DFT results

When monoclinic AgCuN2O2Sn2 [Pm] (in the CuAgGe2N2O2 lattice) is calculated with HSE06 hybrid DFT (remark: doubtful), the theoretical band gap is 0.8 eV.
When orthorhombic Au6Hg2Pt3Zn [Cmm2] (+2% biaxial strain parallel to (100), zero out-of-plane strain) is calculated with HSE06 hybrid DFT, the theoretical band gap is 0.0 eV.
We ran HSE06 hybrid DFT on monoclinic AlAsGa2P2 [Cm] (+1.6% uniaxial deformation along [100]) and found that its theoretical band gap is 2.0 eV.
When tetragonal In2N4ScY [P-42m] is calculated with HSE06 hybrid DFT, the theoretical band gap is 1.8 eV.
When triclinic Bi2S6SbSc [P1] (+2.4% uniaxial deformation along [001]) is calculated with DFT-LDA, the theoretical band gap is 1.5 eV.
We ran r2SCAN+D3(BJ) on K4H3F [I4/mmm] (at 3 GPa) and found that its theoretical band gap is 4.1 eV.
When orthorhombic Ag2HgS2Se2Sn [Fmm2] (+2.4% biaxial strain parallel to (001), zero out-of-plane strain) is calculated with HSE06 hybrid DFT, the theoretical band gap is 0.6 eV.
We ran HSE06 hybrid DFT on orthorhombic Mg2S2TeZn [Cmc21] and found that its theoretical band gap is 3.5 eV.
We ran optPBE-vdW on monoclinic AlCuO2 [C2/m] and found that its theoretical band gap is 1.9 eV.
We ran evGW@r2SCAN on monoclinic BiO4Sc [C2/c] and found that its theoretical band gap is 2.9 eV.
We ran HSE06 hybrid DFT on NiCu3Ga2 [P-3m1] and found that its theoretical band gap is 0.0 eV.
We ran MS1 on orthorhombic AlMg2NO2 [Cmc21] and found that its theoretical band gap is 3.5 eV.